Calculated properties

## NaCuMn4Te6 (space group Cm)
r2SCAN results
bulk modulus: 37 GPa

## niobium oxide dichloride (space group C2, #5)
r²SCAN+rVV10 results
bulk modulus: 34 GPa